Computed values

Formula & Symmetry & Method & Result \\
\hline
Cr$_5$MgSe$_8$ & F$\bar{4}$3m & DFT (r2SCAN) & Cr–Se nearest-neighbor distance 2.49 Å; Mg–Se nearest-neighbor distance 2.53 Å \\
K2CaCr2O8·2H2O & P-1 & DFT (r2SCAN) & hole effective mass m$_h$* at 7° from the (100) normal 5.9 m_e; m$_h$* at 14° from [011] 11 m_e; m$_h$* at 8° from [01$\bar{1}$] 22 m_e \\